Computed values

magnesium hexafluorosilicate in R-3, #148 by a learned potential, harmonic, on a structure that the potential relaxed and DFT didn't => lowest optical phonon at Γ (negative if imaginary) by a learned potential 104 cm⁻¹, highest phonon at Γ without the LO shift by a learned potential 752 cm⁻¹, lowest phonon among the waves that double the cell (negative if imaginary) by a learned potential 99 cm⁻¹, most imaginary phonon (negative, or 0 if there is none) by a learned potential 0 cm⁻¹, top of the phonon spectrum by a learned potential 887 cm⁻¹, mean phonon frequency by a learned potential 401 cm⁻¹
Rb2PbSe2 in P21/c, #14 by a learned potential, harmonic, on a structure that the potential relaxed and DFT didn't => lowest optical phonon at Γ (negative if imaginary) by a learned potential 10 cm⁻¹, highest phonon at Γ without the LO shift by a learned potential 177 cm⁻¹, lowest phonon among the waves that double the cell (negative if imaginary) by a learned potential 9 cm⁻¹, most imaginary phonon (negative, or 0 if there is none) by a learned potential 0 cm⁻¹, top of the phonon spectrum by a learned potential 179 cm⁻¹, mean phonon frequency by a learned potential 87 cm⁻¹
Zn2Sb2O7 in C2/c by a learned potential, harmonic, on a structure that the potential relaxed and DFT didn't => lowest optical phonon at Γ (negative if imaginary) by a learned potential 62 cm⁻¹, highest phonon at Γ without the LO shift by a learned potential 972 cm⁻¹, lowest phonon among the waves that double the cell (negative if imaginary) by a learned potential -26 cm⁻¹, most imaginary phonon (negative, or 0 if there is none) by a learned potential -26 cm⁻¹, top of the phonon spectrum by a learned potential 1031 cm⁻¹
CaW2O7 in Cmc21 by a learned potential, harmonic, on a structure that the potential relaxed and DFT didn't => lowest optical phonon at Γ (negative if imaginary) by a learned potential -198 cm⁻¹, highest phonon at Γ without the LO shift by a learned potential 1026 cm⁻¹, lowest phonon among the waves that double the cell (negative if imaginary) by a learned potential -196 cm⁻¹, most imaginary phonon (negative, or 0 if there is none) by a learned potential -198 cm⁻¹, top of the phonon spectrum by a learned potential 1168 cm⁻¹